Calculated properties

* Si–N bond cleavage in the silicon nitride cluster model Si(NHSiH3)(NH2)2-NH2 by HF with HCl in aqueous solution, explicit solvation by 3 extra waters, 1 molar etchant in preassociated form, associative channel: ωB97M-V/SMD//B3LYP-D4 (remark: this method missed its lab check) relative electronic energy of intermediate 4 (adduct, separated reactants = 0) -173.3 kJ/mol, TS3 electronic energy relative to the sum of the isolated reactant energies (2-fold H transfer) -155.2 kJ/mol, ΔE_elec of the adduct Int5 relative to infinitely separated reactants -182.6 kJ/mol, electronic energy of the fourth transition state relative to the separated reactants (Si-F forms) -170.4 kJ/mol, electronic energy of the sixth intermediate relative to the separated reactants (adduct) -249.6 kJ/mol, relative electronic energy of the Si–N bond-breaking transition state TS5 (separated reactants as zero) -205.7 kJ/mol